First-principles data

Task: estimate the r2SCAN meta-GGA result for O12PbW4 (Im-3m).
Answer: formation energy from the elements -2.2 eV atom⁻¹

Task: estimate the r2SCAN+rVV10 result for CaPbSnTe3 (I4mm).
Answer: formation energy from the elements -0.9 eV atom⁻¹

Task: estimate the r2SCAN meta-GGA result for H4ScTi (P4/mmm).
Answer: formation energy from the elements -0.7 eV atom⁻¹

Q: What does r2SCAN meta-GGA give for Fe2RuTe6 (P-31m)?
A: The formation energy from the elements is -0.1 eV atom⁻¹.

Task: estimate the r2SCAN+U result for AlFe2LiO8Rh2 (P43212).
Answer: formation energy from the elements -1.8 eV atom⁻¹

Task: estimate the r2SCAN meta-GGA result for SrScCrO4 (Pnma).
Answer: formation energy from the elements -3.1 eV atom⁻¹

Q: What does r2SCAN meta-GGA give for Be2Si5N8 (P21/m)?
A: The formation energy from the elements is -1.3 eV atom⁻¹.

Q: What does r2SCAN+rVV10 give for SbSn2 (I41/amd)?
A: The formation energy from the elements is 0.1 eV atom⁻¹.

Task: estimate the r2SCAN meta-GGA result for AlO3Tl (Pnma).
Answer: formation energy from the elements -2.0 eV atom⁻¹

Task: estimate the r2SCAN meta-GGA result for GeNiZr half-Heusler.
Answer: formation energy from the elements -0.9 eV atom⁻¹

Task: estimate the r2SCAN+rVV10 result for Bi2SbTe (R-3m).
Answer: formation energy from the elements 0.0 eV atom⁻¹

Task: estimate the r2SCAN meta-GGA result for Ca2CuP3Zn2 (P63/mmc).
Answer: formation energy from the elements -0.9 eV atom⁻¹

Q: What does r2SCAN meta-GGA give for ordered Zr0.25Ti0.75 (Pmmn)?
A: The formation energy from the elements is 0.0 eV atom⁻¹.

Q: What does r2SCAN meta-GGA give for Fe8Co3Ni (P4/mmm)?
A: The formation energy from the elements is -0.1 eV atom⁻¹.

Task: estimate the HSE06+D3 result for GeSSb (Pnna).
Answer: formation energy from the elements -0.2 eV atom⁻¹

Task: estimate the r2SCAN+U result for Mo2O7Si2 (C2/m).
Answer: formation energy from the elements -2.6 eV atom⁻¹

Task: estimate the r2SCAN+U result for Cs3CuO3 (P21/c).
Answer: formation energy from the elements -1.2 eV atom⁻¹

Task: estimate the r2SCAN+rVV10 result for CaMg2Se3 (P-3m1).
Answer: formation energy from the elements -1.7 eV atom⁻¹

Q: What does r2SCAN+U give for Al2Ge2Ni2O9 (P-3c1)?
A: The formation energy from the elements is -2.2 eV atom⁻¹.

Q: What does r2SCAN meta-GGA give for ordered TiGe1.5Si0.5 (Pmma)?
A: The formation energy from the elements is -0.4 eV atom⁻¹.

Task: estimate the r2SCAN meta-GGA result for NbN (Fm-3m).
Answer: formation energy from the elements -1.1 eV atom⁻¹
In experiments on NbN (phase not stated), the formation enthalpy is -59 kcal/mol (298 K).

Task: estimate the r2SCAN meta-GGA result for O3Sc2 (Pbcn).
Answer: formation energy from the elements -3.8 eV atom⁻¹
As measured, O3Sc2 (cubic, Ia-3) has a formation enthalpy of -1909 kJ/mol, or -3.957 eV/atom.

Q: What does r2SCAN meta-GGA give for Fe4H24Mg7Na (P-43m)?
A: The formation energy from the elements is -0.3 eV atom⁻¹.

Q: What does r2SCAN meta-GGA give for chalcopyrite MgSiP2 (I-42d)?
A: The formation energy from the elements is -0.5 eV atom⁻¹.

Q: What does r2SCAN meta-GGA give for SrAs2O6 (P-31m)?
A: The formation energy from the elements is -1.9 eV atom⁻¹.

Q: What does r2SCANh give for Ga4GeTe4 (I-4)?
A: The formation energy from the elements is -0.4 eV atom⁻¹.

Task: estimate the r2SCAN+rVV10 result for Au6P12Si3Sn7 (C2).
Answer: formation energy from the elements -0.1 eV atom⁻¹

Q: What does r2SCAN meta-GGA give for Al2GaMoNb4 (Fmmm)?
A: The formation energy from the elements is -0.3 eV atom⁻¹.

Task: estimate the r2SCANh result for NdTiNbO6 (P21/c).
Answer: formation energy from the elements -3.4 eV atom⁻¹

Task: estimate the r2SCANh result for F4KNaNb2O4 (Pnma).
Answer: formation energy from the elements -3.1 eV atom⁻¹

Task: estimate the HSE06+D3 result for Bi2Li6SbY (R3m).
Answer: formation energy from the elements -0.9 eV atom⁻¹

Task: estimate the r2SCAN+rVV10 result for Ag3LuTe3 (R-3).
Answer: formation energy from the elements -0.6 eV atom⁻¹